Al2 Ga3 P1 Sb4 in Cm, #8 by PET-OMat-S (machine-learned potential) → Voigt–Reuss–Hill shear modulus 30.50 GPa, VRH Young's modulus 76.02 GPa, highest phonon frequency at q = 0 for the cell used in the calculation 391.2 1/cm, Poisson's ratio (Voigt–Reuss–Hill average) 0.246, empirical-model Hv 4.605 GPa, polycrystalline longitudinal sound velocity 4.427 km s⁻¹